When potassium cadmium arsenide (KCdAs) in P4/nmm is calculated with r²SCAN+rVV10, the highest phonon frequency is 190 cm-1, the highest longitudinal phonon frequency at gamma is 190 cm-1, the mean phonon frequency is 113 cm-1, the Debye temperature of the mean phonon frequency is 217 K, the widest phonon gap is 0 cm-1 and the zero point energy is 21.1 meV/atom.
When Ba₉Ge₄O in I4/m is calculated with r²SCAN, the highest phonon frequency is 266 cm-1, the highest longitudinal phonon frequency at gamma is 238 cm-1, the mean phonon frequency is 90 cm-1, the Debye temperature of the mean phonon frequency is 172 K, the widest phonon gap is 34 cm-1 and the zero point energy is 16.7 meV/atom.
We ran r²SCAN on intermetallic Sc₂Zr₃Fe₂ in C2/m and found that its highest phonon frequency is 228 cm-1, its mean phonon frequency is 156 cm-1, its Debye temperature of the mean phonon frequency is 299 K, its widest phonon gap is 0 cm-1, its zero point energy is 28.9 meV/atom and its isochoric specific heat at 298 K is 0.349 J/(g K).
We ran r²SCAN on pyrochlore Pt₂In₂O₇ and found that its highest phonon frequency is 759 cm-1, its mean phonon frequency is 388 cm-1, its Debye temperature of the mean phonon frequency is 744 K, its widest phonon gap is 76 cm-1, its zero point energy is 72.2 meV/atom and its isochoric specific heat at 298 K is 0.275 J/(g K).
When BaSnTeO₆ in P312 is calculated with r²SCAN, the highest phonon frequency is 695 cm-1, the highest longitudinal phonon frequency at gamma is 695 cm-1, the mean phonon frequency is 364 cm-1, the Debye temperature of the mean phonon frequency is 698 K, the widest phonon gap is 84 cm-1 and the zero point energy is 67.7 meV/atom.
We ran r²SCAN on yttrium iron germanide (YFe₂Ge₂) in I4/mmm and found that its highest phonon frequency is 292 cm-1, its mean phonon frequency is 178 cm-1, its Debye temperature of the mean phonon frequency is 342 K, its widest phonon gap is 0 cm-1, its zero point energy is 33.2 meV/atom and its isochoric specific heat at 298 K is 0.337 J/(g K).
We ran r²SCAN+rVV10 on half-Heusler CePdBi and found that its highest phonon frequency is 143 cm-1, its highest longitudinal phonon frequency at gamma is 139 cm-1, its mean phonon frequency is 100 cm-1, its Debye temperature of the mean phonon frequency is 191 K, its widest phonon gap is 15 cm-1 and its zero point energy is 18.5 meV/atom.
We ran r²SCAN on barium zirconium tin oxide (Ba₃ZrSn₂O₉) in P-3m1 and found that its highest phonon frequency is 775 cm-1, its mean phonon frequency is 294 cm-1, its Debye temperature of the mean phonon frequency is 564 K, its widest phonon gap is 94 cm-1, its zero point energy is 54.7 meV/atom and its isochoric specific heat at 298 K is 0.348 J/(g K).
When sodium cerium cadmium oxide (Na₂CeCdO₄) in P2/m is calculated with r²SCAN, the highest phonon frequency is 550 cm-1, the highest longitudinal phonon frequency at gamma is 550 cm-1, the mean phonon frequency is 248 cm-1, the Debye temperature of the mean phonon frequency is 476 K, the widest phonon gap is 0 cm-1 and the zero point energy is 46.1 meV/atom.
We ran r²SCAN+rVV10 on thallium holmium sulfide (TlHoS₂) in R-3m and found that its highest phonon frequency is 293 cm-1, its highest longitudinal phonon frequency at gamma is 293 cm-1, its mean phonon frequency is 147 cm-1, its Debye temperature of the mean phonon frequency is 282 K, its widest phonon gap is 38 cm-1 and its zero point energy is 27.4 meV/atom.
When rubidium strontium uranium oxide (Rb₃Sr₂UO₆) in C2/m is calculated with r²SCAN+U, the highest phonon frequency is 600 cm-1, the mean phonon frequency is 225 cm-1, the Debye temperature of the mean phonon frequency is 431 K, the widest phonon gap is 74 cm-1, the zero point energy is 41.8 meV/atom and the isochoric specific heat at 298 K is 0.346 J/(g K).
In the lab, LiCl (Fm-3m) shows a Debye temperature of 422 K (calorimetric, limit T to 0 K). In the lab, LiCl (NaCl type, Fm-3m) shows a zone-centre LO phonon of 398 cm⁻¹ (infrared reflectivity oscillator fit). When lithium chloride (LiCl) in P6₃mc is calculated with r²SCAN, the highest phonon frequency is 445 cm-1, the highest longitudinal phonon frequency at gamma is 445 cm-1, the mean phonon frequency is 232 cm-1, the Debye temperature of the mean phonon frequency is 444 K, the widest phonon gap is 120 cm-1 and the zero point energy is 43.1 meV/atom.
When potassium palladium chloride (K₂PdCl₄) in P4/mmm is calculated with r²SCAN+rVV10, the highest phonon frequency is 338 cm-1, the highest longitudinal phonon frequency at gamma is 338 cm-1, the mean phonon frequency is 154 cm-1, the Debye temperature of the mean phonon frequency is 295 K, the widest phonon gap is 57 cm-1 and the zero point energy is 28.6 meV/atom.
When Lu₃(SeO₃)₄F in P6₃ is calculated with r²SCAN, the highest phonon frequency is 893 cm-1, the highest longitudinal phonon frequency at gamma is 891 cm-1, the mean phonon frequency is 349 cm-1, the Debye temperature of the mean phonon frequency is 669 K, the widest phonon gap is 141 cm-1 and the zero point energy is 64.9 meV/atom.
We ran r²SCAN on EuCuSF in P4/nmm and found that its highest phonon frequency is 385 cm-1, its highest longitudinal phonon frequency at gamma is 385 cm-1, its mean phonon frequency is 170 cm-1, its Debye temperature of the mean phonon frequency is 327 K, its widest phonon gap is 15 cm-1 and its zero point energy is 31.7 meV/atom.
We ran r²SCAN on SrAlSi in P-6m2 and found that its highest phonon frequency is 435 cm-1, its mean phonon frequency is 199 cm-1, its Debye temperature of the mean phonon frequency is 381 K, its widest phonon gap is 0 cm-1, its zero point energy is 37.0 meV/atom and its isochoric specific heat at 298 K is 0.477 J/(g K).
When lanthanum copper selenide (LaCuSe₂) in P2₁/c is calculated with r²SCAN, the highest phonon frequency is 213 cm-1, the highest longitudinal phonon frequency at gamma is 213 cm-1, the mean phonon frequency is 122 cm-1, the Debye temperature of the mean phonon frequency is 234 K, the widest phonon gap is 0 cm-1 and the zero point energy is 22.7 meV/atom.
We ran r²SCAN+rVV10 on barium thallium bromide (Ba₃TlBr) in P2₁/m and found that its highest phonon frequency is 106 cm-1, its mean phonon frequency is 65 cm-1, its Debye temperature of the mean phonon frequency is 125 K, its widest phonon gap is 0 cm-1, its zero point energy is 12.1 meV/atom and its isochoric specific heat at 298 K is 0.177 J/(g K).
When Y3Pd2Si3 in Cmcm is calculated with r²SCAN, the highest phonon frequency is 354 cm-1, the mean phonon frequency is 180 cm-1, the Debye temperature of the mean phonon frequency is 345 K, the widest phonon gap is 32 cm-1, the zero point energy is 33.4 meV/atom and the isochoric specific heat at 298 K is 0.329 J/(g K).
We ran r²SCAN+U on calcium nickel titanium oxide (Ca₃NiTiO₆) in R-3c and found that its highest phonon frequency is 712 cm-1, its mean phonon frequency is 316 cm-1, its Debye temperature of the mean phonon frequency is 607 K, its widest phonon gap is 15 cm-1, its zero point energy is 58.8 meV/atom and its isochoric specific heat at 298 K is 0.687 J/(g K).
When MgSO₄·5H₂O in P-1 is calculated with r²SCAN+rVV10, the highest phonon frequency is 3672 cm-1, the highest longitudinal phonon frequency at gamma is 3672 cm-1, the mean phonon frequency is 1044 cm-1, the Debye temperature of the mean phonon frequency is 2002 K, the widest phonon gap is 1597 cm-1 and the zero point energy is 194.1 meV/atom.
We ran r²SCAN on thermessaite (K₂Al(SO₄)F₃) and found that its highest phonon frequency is 1279 cm-1, its highest longitudinal phonon frequency at gamma is 1279 cm-1, its mean phonon frequency is 402 cm-1, its Debye temperature of the mean phonon frequency is 771 K, its widest phonon gap is 253 cm-1 and its zero point energy is 74.7 meV/atom.
We ran r²SCAN+rVV10 on SrCaZnAs2 in Cmc21 and found that its highest phonon frequency is 263 cm-1, its mean phonon frequency is 146 cm-1, its Debye temperature of the mean phonon frequency is 280 K, its widest phonon gap is 0 cm-1, its zero point energy is 27.1 meV/atom and its isochoric specific heat at 298 K is 0.347 J/(g K).
We ran r²SCAN on intermetallic TiPd₄Al₅ in P4/mmm and found that its highest phonon frequency is 338 cm-1, its mean phonon frequency is 197 cm-1, its Debye temperature of the mean phonon frequency is 378 K, its widest phonon gap is 0 cm-1, its zero point energy is 36.6 meV/atom and its isochoric specific heat at 298 K is 0.376 J/(g K).